DFT results

Ti5PtSb2 (I4/mcm)
functional: r2SCAN
magnetic moment per atom: 0.23 μB per atom

Ag₇AuF₁₂ (Immm, No. 71)
functional: r2SCAN
magnetic moment per atom: 0.00 μB per atom

NbCo10B3 (Fm-3m)
functional: r2SCAN
magnetic moment per atom: 0.78 μB per atom

MgNiP₂O₇ (P-1, No. 2)
functional: r2SCAN+U
magnetic moment per atom: 0.00 μB per atom

Sc₅In₂Te₂ (Cmce, No. 64)
functional: r2SCAN
magnetic moment per atom: 0.33 μB per atom

YFe₆Ge₆ (Immm, No. 71)
functional: r2SCAN
magnetic moment per atom: 0.00 μB per atom

Rb₃PuO₄ (P2/c, No. 13)
functional: r2SCAN+U
magnetic moment per atom: 0.38 μB per atom

CrMnAl (I4mm, No. 107)
functional: r2SCAN
magnetic moment per atom: 0.00 μB per atom

Tl₂Ag₂NpS₄ (C2/m, No. 12)
functional: r2SCAN
magnetic moment per atom: 0.33 μB per atom

Tl2NpSnS4 (P2/m)
functional: r2SCAN+rVV10
magnetic moment per atom: 0.00 μB per atom

MnRhPt₆ (Fm-3m, No. 225)
functional: r2SCAN
magnetic moment per atom: 0.00 μB per atom

Mn₄Ga₁₁ (P-1, No. 2)
functional: r2SCAN
magnetic moment per atom: 0.00 μB per atom

SrV₃O₉ (C222₁, No. 20)
functional: r2SCAN
magnetic moment per atom: 0.08 μB per atom

Sr₂MnPt₄Sn₃ (P-4m2, No. 115)
functional: r2SCAN
magnetic moment per atom: 0.00 μB per atom

NiPNO₅ (Pmn2₁, No. 31)
functional: r2SCAN+U+rVV10
magnetic moment per atom: 0.00 μB per atom

Li₂Fe₂Cl₇ (C2/m, No. 12)
functional: r2SCAN+U+rVV10
magnetic moment per atom: 0.00 μB per atom